Simulation summary

When Ti2TaSi2 [P4/mbm] is calculated with DFT-r2SCAN, the shear modulus is 118 GPa, the Young's modulus is 288 GPa, the Poisson ratio is 0.23, the density is 7.27 g/cm³, the hydrostatic bulk modulus is 171 GPa and the universal anisotropy index is 0.37.

When Ti5Rh4In [P4/mmm, #123] is calculated with DFT-r2SCAN, the shear modulus is 62.7 GPa, the Young's modulus is 166 GPa, the Poisson ratio is 0.33, the density is 8.10 g/cm³, the hydrostatic bulk modulus is 159 GPa and the universal anisotropy index is 0.41.

We ran DFT-r2SCAN on Co5Sn7 [I4mm, #107] and found that its shear modulus is 65.5 GPa, its Young's modulus is 161 GPa, its Poisson ratio is 0.23, its density is 8.80 g/cm³, its hydrostatic bulk modulus is 97.4 GPa and its universal anisotropy index is 0.21.

We ran DFT-r2SCAN on Ca2Pd4GaSi3 [P-4m2, #115] and found that its shear modulus is 34.2 GPa, its Young's modulus is 93.1 GPa, its Poisson ratio is 0.36, its density is 6.18 g/cm³, its hydrostatic bulk modulus is 111 GPa and its universal anisotropy index is 0.55.

When YRh4Si2 [Pnma, #62] is calculated with DFT-r2SCAN, the shear modulus is 74.2 GPa, the Young's modulus is 198 GPa, the Poisson ratio is 0.33, the density is 8.93 g/cm³, the hydrostatic bulk modulus is 195 GPa and the universal anisotropy index is 0.41.

We ran r²SCAN+rVV10 on RbSmS2 [R-3m, #166] and found that its shear modulus is 28.7 GPa, its Young's modulus is 71.5 GPa, its Poisson ratio is 0.25, its density is 4.42 g/cm³, its hydrostatic bulk modulus is 46.6 GPa and its universal anisotropy index is 0.61.

When Ru2HfGa [P4/mmm] is calculated with DFT-r2SCAN, the shear modulus is 94.9 GPa, the Young's modulus is 248 GPa, the Poisson ratio is 0.31, the density is 12.4 g/cm³, the hydrostatic bulk modulus is 216 GPa and the universal anisotropy index is 0.08.

We ran DFT-r2SCAN on Sc4RuPt3 [P4/mmm, #123] and found that its shear modulus is 36.8 GPa, its Young's modulus is 102 GPa, its Poisson ratio is 0.39, its density is 10.4 g/cm³, its hydrostatic bulk modulus is 151 GPa and its universal anisotropy index is 5.2.

We ran DFT-r2SCAN on Rh3Bi2S2 [C2/m] and found that its shear modulus is 28.3 GPa, its Young's modulus is 74.8 GPa, its Poisson ratio is 0.32, its density is 9.34 g/cm³, its hydrostatic bulk modulus is 68.9 GPa and its universal anisotropy index is 0.47.

When Zr3Zn [Pm-3n, #223] is calculated with DFT-r2SCAN, the shear modulus is 54.4 GPa, the Young's modulus is 138 GPa, the Poisson ratio is 0.27, the density is 6.82 g/cm³, the hydrostatic bulk modulus is 99.7 GPa and the universal anisotropy index is 0.19.

When Co3IrAl4 [P4/mmm, #123] is calculated with DFT-r2SCAN, the shear modulus is 133 GPa, the Young's modulus is 326 GPa, the Poisson ratio is 0.23, the density is 8.30 g/cm³, the hydrostatic bulk modulus is 200 GPa and the universal anisotropy index is 0.16.

When ScIr5Ga4 [P4/mmm, #123] is calculated with DFT-r2SCAN, the shear modulus is 87.7 GPa, the Young's modulus is 233 GPa, the Poisson ratio is 0.33, the density is 14.8 g/cm³, the hydrostatic bulk modulus is 228 GPa and the universal anisotropy index is 0.19.

We ran DFT-r2SCAN on CaMoO4 [I41/amd] and found that its shear modulus is 29.4 GPa, its Young's modulus is 78.6 GPa, its Poisson ratio is 0.34, its density is 3.72 g/cm³, its hydrostatic bulk modulus is 79.4 GPa and its universal anisotropy index is 2.2. Measurements on CaMoO4 (I41/a) find a Young's modulus of 103 GPa, a Poisson's ratio of 0.29 and a bulk modulus of 80 GPa. Measurements on CaMoO4 (powellite, I41/a) find a shear modulus of 39.9 GPa (single crystal, 298 K, isotropic average) and a density of 4.34 g/cm³ (average specific gravity of natural samples).

We ran DFT-r2SCAN on Cs2AgF4 [Cmce, #64] and found that its shear modulus is 11.8 GPa, its Young's modulus is 31.4 GPa, its Poisson ratio is 0.33, its density is 5.02 g/cm³, its hydrostatic bulk modulus is 30.5 GPa and its universal anisotropy index is 1.0.

We ran DFT-r2SCAN on Ti6C2O2N [C2/m] and found that its shear modulus is 129 GPa, its Young's modulus is 324 GPa, its Poisson ratio is 0.25, its density is 5.08 g/cm³, its hydrostatic bulk modulus is 217 GPa and its universal anisotropy index is 0.05.

We ran DFT-r2SCAN on cubic Laves phase ZrIr2 and found that its shear modulus is 133 GPa, its Young's modulus is 341 GPa, its Poisson ratio is 0.29, its density is 15.7 g/cm³, its hydrostatic bulk modulus is 266 GPa and its universal anisotropy index is 0.19.

We ran DFT-r2SCAN on BiNbO4 [C2/c] and found that its shear modulus is 65.6 GPa, its Young's modulus is 164 GPa, its Poisson ratio is 0.25, its density is 7.26 g/cm³, its hydrostatic bulk modulus is 109 GPa and its universal anisotropy index is 1.3. Experiment gives BiNbO4 (phase not stated) a density of 7.297 g/cm³ (from XRD lattice parameters).

When Ti2TaSe6 [C2/m, #12] is calculated with r²SCAN+rVV10, the shear modulus is 20.1 GPa, the Young's modulus is 51.3 GPa, the Poisson ratio is 0.27, the density is 6.11 g/cm³, the hydrostatic bulk modulus is 31.9 GPa and the universal anisotropy index is 7.4.

When Zn7(SO4)2(OH)10 [P-1, #2] is calculated with DFT-r2SCAN, the shear modulus is 25.4 GPa, the Young's modulus is 67.4 GPa, the Poisson ratio is 0.33, the density is 3.80 g/cm³, the hydrostatic bulk modulus is 63.5 GPa and the universal anisotropy index is 1.1.

When La2CoGa [P21/m, #11] is calculated with DFT-r2SCAN, the shear modulus is 10.1 GPa, the Young's modulus is 28.1 GPa, the Poisson ratio is 0.39, the density is 6.64 g/cm³, the hydrostatic bulk modulus is 42.5 GPa and the universal anisotropy index is 7.4.

When Ba3InRhO6 [R-3c, #167] is calculated with DFT-r2SCAN, the shear modulus is 51.9 GPa, the Young's modulus is 135 GPa, the Poisson ratio is 0.30, the density is 6.95 g/cm³, the hydrostatic bulk modulus is 111 GPa and the universal anisotropy index is 0.30.

We ran DFT-r2SCAN on Ta6RuGa [Pm-3] and found that its shear modulus is 102 GPa, its Young's modulus is 265 GPa, its Poisson ratio is 0.30, its density is 15.3 g/cm³, its hydrostatic bulk modulus is 219 GPa and its universal anisotropy index is 0.49.

We ran r²SCAN+U on Cu3Mn4O12 [Im-3, #204] and found that its shear modulus is 115 GPa, its Young's modulus is 294 GPa, its Poisson ratio is 0.27, its density is 5.55 g/cm³, its hydrostatic bulk modulus is 216 GPa and its universal anisotropy index is 0.08.

We ran DFT-r2SCAN on Sr2CaMg [P4mm, #99] and found that its shear modulus is 9.5 GPa, its Young's modulus is 23.9 GPa, its Poisson ratio is 0.26, its density is 2.28 g/cm³, its hydrostatic bulk modulus is 16.7 GPa and its universal anisotropy index is 1.0.